First-principles data

According to DFT (PBE), the (11-20) surface of CoPd (P-6m2) (5.3 Å film) (remark: doubtful: it includes the strain energy of another functional's geometry) has a surface energy of 1.9 J/m². At the PBE+D3(BJ) level, the BAl₂As₂Sb (1 0 0) surface (#44) (5.8 Å slab) (remark: doubtful: it includes the strain energy of another functional's geometry) shows a surface energy of 1.0 J/m². According to DFT-LDA, the MgZnSSe (112̄0) surface (#156) (12.1 Å slab) (remark: doubtful: it includes the strain energy of another functional's geometry) has a surface energy of 0.4 J/m². According to PET-OMAD-S (machine-learned potential), the (11-20) surface of Sn2GeSeTe2 (P3m1) (4.3 Å film) has a surface energy of 0.2 J/m². According to DFT-LDA, the Ag (112̄0) surface (#166) (5.7 Å slab) (remark: doubtful: it includes the strain energy of another functional's geometry) has a surface energy of 1.5 J/m². Experimentally, Ag (Fm-3m) has a mean surface energy of 1.13 J/m² (solid-vapor). At the DFT (PBE) level, the (010) surface of ScTiN2 (Pmmn) (4.4 Å film) shows a surface energy of 1.3 J/m². At the MACE-MPA-0 (machine-learned potential) level, the TiNbSi₄ (0 1 0) surface (#38) (5.3 Å slab) shows a surface energy of 2.1 J/m². At the vdW-DF-C09 level, the (110) surface of InGaSe2 (P4/mmm) (5.8 Å film) (remark: doubtful: it includes the strain energy of another functional's geometry) shows a surface energy of 0.4 J/m². At the DFT (PBEsol) level, the TiIrO₄ (1 0 0) surface (#65) (9.6 Å slab) shows a surface energy of 1.5 J/m². According to RPBE, the MoGaSi (0001) surface (#153) (13.2 Å slab) (remark: doubtful: it includes the strain energy of another functional's geometry) has a surface energy of 1.8 J/m². At the MACE-MPA-0 (machine-learned potential) level, the (110) surface of Li4SrN2 (I41/amd) (6.7 Å film) shows a surface energy of 1.4 J/m². At the DFT (PBE) level, the ordered Hf₀.₂Ti₀.₈N (0 0 1) surface (#71) (7.6 Å slab) (remark: doubtful: it includes the strain energy of another functional's geometry) shows a surface energy of 2.7 J/m². At the DFT (PBEsol) level, the SnPb₂CGe₂ (1 0 0) surface (#119) (8.3 Å slab) shows a surface energy of 0.6 J/m². According to DFT (PBE), the (110) surface of HfZrO4 (I41/a) (7.1 Å film) (remark: doubtful: it includes the strain energy of another functional's geometry) has a surface energy of 1.0 J/m². At the DFT (PBEsol) level, the Cs₂Te (0 0 1) surface (#62) (17.1 Å slab) shows a surface energy of 0.2 J/m². According to MACE-MPA-0 (machine-learned potential), the Ti₂HfCN₂ (0 1 0) surface (#71) (6.7 Å slab) has a surface energy of 1.6 J/m².